PbGe3STe2Se [Pm] by PET-OMat-S (machine-learned potential) (remark: doubtful: it includes the strain energy of another functional's geometry) -> ΔE_mix vs. Pm PbGe3SSe3 and Pm PbGe3STe3 -12.48 meV per atom